DFT results

At the TASK level, Ca3NSb (space group #221) (+0.8% [001] uniaxial strain) shows a harmonic average of the effective mass of holes over crystal directions of 0.271 m₀.